Simulation summary

formula; space group; theory; result; experimental value
La6As5F; #12; r2SCAN+rVV10; "interband ε2 (3 eV) 6.7; interband ε2 (5 eV) 6.7"; -
AsCl11; #2; r2SCAN+rVV10; "electron density of states mass 2.8 m_e; effective density of conduction states at 300 K 1.2e+20 per cm³; distance to the next conduction band 0.66 eV; hole mass 10 m_e; hole density of states mass 12 m_e; effective density of valence states at 300 K 1e+21 per cm³"; -
C16H17CuNO4S; #2; r2SCAN+rVV10; "quadrupole coupling size (Cu) 89.3 MHz; highest NQR line (Cu) 44.6 MHz; field gradient Vzz (S) -23.6 ×10²¹ V/m²; field gradient's asymmetry (S) 0.77; quadrupole coupling size (S) 39.6 MHz; highest NQR line (S) 21.6 MHz"; -
NiMg2LaCa; #123; DFT (r2SCAN); energy of formation -0.13 eV per atom; -
PdAg2F5; #15; DFT (r2SCAN); "elastic constant (C11) 72.5 GPa; elastic constant (C12) 36.6 GPa; elastic constant (C13) 53.0 GPa; elastic constant (C22) 91.6 GPa; elastic constant (C23) 63.8 GPa; elastic constant (C33) 116 GPa"; -
CoRuP; F-43m; DFT (r2SCAN); "plasma frequency 5.02 eV; rms Fermi velocity 3.42 ×10⁵ m/s; resistivity times mean free path 7.66 ×10⁻¹⁶ Ω m²"; -
Zr2As2SeS; #44; DFT (r2SCAN); "permittivity at 633 nm (ε1) 8.2; permittivity at 633 nm (ε2) 18"; -
La5RuSn2; Pbam; DFT (r2SCAN); "wavelength (dip in reflectance) 570 nm; reflectance (dip in reflectance) 48 %"; -
USi2; I41/amd; DFT (r2SCAN); density 8.71 g/cm³; density = 8.98 g/cm³ (α (θ), tetragonal)
AuLa2O2; #139; DFT (r2SCAN); "quadrupole coupling size (O) 0.330 MHz; highest NQR line (O) 0.099 MHz"; -
Ni3Co3Ta2; #47; DFT (r2SCAN); "resistivity times mean free path along worst axis 25.6 ×10⁻¹⁶ Ω m²; spin polarisation of current -18 %"; -
C36H26Cl2N2O8; P-1; hybrid DFT (HSE06); "theoretical least direct gap 2.81 eV; theoretical band gap with spin-orbit coupling 2.78 eV"; -